At the vdW-DF2 level, V4SeS7 (space group R3m, #160) shows an energy of formation of -0.94 eV/atom.
At the GGA-PBEsol level, HgSnSbBi (space group R3m, #160) shows an energy of formation of 0.13 eV/atom.
At the MACE-MPA-0 (machine-learned potential) level, BaLaNO (space group R3m) shows an energy of formation of -1.96 eV/atom.
According to HSE06 hybrid DFT, Zr2VWCo2Si4 (space group C222, #21) (remark: doubtful) has an energy of formation of -0.53 eV/atom.
At the r²SCAN+D3(BJ) level, Cs2La2SSe3 (space group P3m1, #156) shows an energy of formation of -2.14 eV/atom.
According to HSE06 hybrid DFT, Ti2InN (space group P63/mmc, #194) (remark: doubtful: it includes the strain energy of another functional's geometry) has an energy of formation of -1.16 eV/atom.
At the r²SCAN+D3(BJ) level, Sb2Se2BrCl (space group Cm, #8) shows an energy of formation of -0.57 eV/atom.
At the N12 level, MgYAlPb2 (space group P3m1, #156) shows an energy of formation of 0.04 eV/atom.
At the HSE06 hybrid DFT level, BaLaZn2Si2 (space group P-3m1, #164) shows an energy of formation of -0.56 eV/atom.
At the HSE06 hybrid DFT level, Ru2Al2Ge (space group P-3m1, #164) shows an energy of formation of -0.49 eV/atom.
At the PET-OMat-S (machine-learned potential) level, HgIn2Se4 (space group P-42m, #111) shows an energy of formation of -0.46 eV/atom.
According to optPBE-vdW, ZrTaTi2Si4 (space group Pm, #6) has an energy of formation of -0.63 eV/atom.